Simulation summary

hybrid DFT (HSE06) predicts that near-interfacial nitrogen vacancy in the Al2O3/Al0.25Ga0.75N(0001) system (interface 2: N-polar Al0.25Ga0.75N(000-1) against Al2O3, site 3.5 Å into Al0.25Ga0.75N with 4 Ga neighbours) (remark: one site in one model; a metastable level; this method missed its lab check) has a transition level above valence band of Al0.25Ga0.75N (+2/+1) of 0.90 eV, a transition level below conduction band of Al0.25Ga0.75N (+2/+1) of 2.81 eV, a transition level above valence band of amorphous Al2O3 (+2/+1) of 1.94 eV, a transition level below conduction band of amorphous Al2O3 (+2/+1) of 3.50 eV, a transition level above valence band of Al0.25Ga0.75N (+1/0) of 3.36 eV and a transition level below conduction band of Al0.25Ga0.75N (+1/0) of 0.36 eV.
r2SCAN on r2SCAN+rVV10 geometries gives a surface F atom (bonded to 3 Zn; 3.0 Å below the adsorbate-free surface's top heavy atom; one of 2 alike) beside reacted HCl (split into Cl (on Zn) and H (on O)) on fluorinated wurtzite ZnO(10-10), with 11.9 F per nm² (coverage 0.75 per nm²) (remark: the surface is metastable, as it has a lower form; other products may be lower) a Bader charge of F (ground state) of -0.79 e, a Bader charge of F (with the core hole, counting its charge) of -0.07 e and a range of the initial-state F 1s shifts over the like atoms (highest less lowest) of 0.17 eV.
DD-PBE0 on HSE06 geometries predicts that the nitrogen–magnesium complex (N_O–Mg_Al) in sapphire (Al2O3) (charge +1, spin 1/2, about C1 symmetry, nucleus: Al with 6 O at 1.83 to 1.98 Å, 2.84 Å from the atom with the most spin) has a quadrupole coupling eQVzz/h of ²⁷Al of 4.98 MHz and a net spin on the atom (in its Voronoi cell) of 0.008 electrons.
HISS predicts that an O vacancy near the interface of amorphous SiO2 on amorphous InGaZnO4 (5.6 Å into the amorphous SiO2 from interface 2) (remark: one site in one model; shallow levels aren't counted) has a stable charge with the Fermi level at the VBM of amorphous InGaZnO4 of 2 e and a stable charge with the Fermi level at the CBM of amorphous InGaZnO4 of 0.00 e.
HSE06-D3//r2SCAN+rVV10 gives MeOH adsorbed on bare anatase TiO2(001) (molecular adsorption, coverage 0.78 nm⁻²) (remark: the real surface's reconstruction is left out; the surface is metastable, as it has a lower form; at best metastable, as a reacted form is lower in r2SCAN+rVV10) an adsorption energy (negative if bound) of -1.05 eV.
one-shot HSE06 on r2SCAN+rVV10 orbitals and geometries predicts that a free-standing (001) slab of monoclinic (P21/c) HfO2 with 6 cation layers (2×1 cell, bare, 1 Mg on Hf sites and 1 O vacancy per 53 Å² cell, dopants in the outermost cation layer) (remark: not checked against measurements; the k-mesh can miss a band edge) has an ionisation energy (face near the dopants) of 7.62 eV, an ionisation energy (far face) of 8.17 eV, an electron affinity (face near the dopants) of 2.24 eV, an electron affinity (far face) of 2.78 eV and a theoretical band gap (counting any surface states) of 5.39 eV.
HISS gives a Si dangling bond (backed by three O) near the interface of SiO2 on Si(001) (model 2) (2.6 Å into the amorphous SiO2 from interface 1, total charge 0, reaction: Si• + HCl → Si-Cl + H) (remark: one path at one site in one model; the dangling bond's spin starts on another atom; not checked against measurements) a reaction energy from separated reactants to separated products of -0.14 eV.
r2SCAN+rVV10 gives the short-circuited W(110)/Pca2_1-ZrO2(001)/W(110) heterostructure (8 cation planes thick, bcc W strained to fit the film, abrupt single-domain model, polarization counted from cubic fluorite, with 1/2 O added for each outermost cation at its top interface, polarized away from the top interface, planes counted from the interface that the polarization points away from) (remark: not checked against measurements) an out-of-plane polar cation-anion offset in cation plane 7 of 0.32 Å.
PBE0-D3(BJ)//ωB97X-D3(BJ) gives the gas-phase protolysis SiH(N(CH3)2)3 + HCOOH → Si(N(CH3)2)3(OCHO) + H2 (remark: the same calculation in ωB97M-V missed its lab check on activation energies) an activation enthalpy at 298 K (from separated reactants, singlet path) of 98.2 kJ/mol.
transition-state theory with Eckart tunneling on PBE0-D3(BJ)//ωB97X-D3(BJ) predicts that the gas-phase protolysis Ni(CH2CHCH2)Cp + CH3CH2OH → Ni(CH2CHCH2)(CH3CH2O) + CpH (remark: the same calculation in ωB97M-V missed its lab check on rates) has a log10 of the rate constant in cm³ molecule⁻¹ s⁻¹ (100 °C, high-pressure limit) of -26.8, a log10 of the rate constant in cm³ molecule⁻¹ s⁻¹ (200 °C, high-pressure limit) of -23.4, a log10 of the rate constant in cm³ molecule⁻¹ s⁻¹ (300 °C, high-pressure limit) of -21.7 and a log10 of the rate constant in cm³ molecule⁻¹ s⁻¹ (400 °C, high-pressure limit) of -20.6.
DFT (r2SCAN) predicts that the rearranged defect that began as C on Al's site in Al6Re (space group Cmcm) (begun on the 8e Al site) (remark: a host atom left its site as it relaxed; another form has nearly the same energy) has a relaxation volume (224-site supercell) of 3.1 Å³, a distance from the defect atom to the nearest Al atom of 1.90 Å and a distance from the C defect atom to the center of the site where it began of 1.49 Å.
DFT (r2SCAN) gives an O atom (bonded to 1 In and 3 Zn; 2.76 Å from the defect) at an O vacancy (charge 0; the missing O was bonded to 3 In and 2 Zn; nearest metals In at 1.5 Å, In at 2.3 Å, In at 2.4 Å, Zn at 2.4 Å and Zn at 2.5 Å) in a-InGaZnO (In:Ga:Zn = 4:1:1) (remark: not checked against measurements; a learned potential made the glass; with the core hole its sign may differ) an initial-state O 1s binding-energy shift (relative to its element's mean in the defect-free film) of 0.05 eV and an initial-state O 1s binding-energy shift (relative to the same atom without the defect) of 0.29 eV.